Simulation summary

r²SCAN predicts that substitutional O on the P site in ZB InP (defect charge of +1) has a distance between O and its 4 nearest In neighbours of 2.36 Å and a stretching force constant between oxygen and each of its 4 nearest indium atoms of 1.0 eV/Å². r²SCAN gives substitutional O on the As site in zincblende InAs (space group No. 216) (defect charge of +1) a distance between O and its 3 nearest In neighbours of 2.23 Å and an O–In distance (4th nearest In atom) of 3.40 Å. r²SCAN predicts that substitutional O on the N site in w-InN (defect charge of +1) has a distance between O and its 4 nearest In neighbours of 2.24 Å and a stretching force constant between oxygen and each of its 4 nearest indium atoms of 2.9 eV/Å².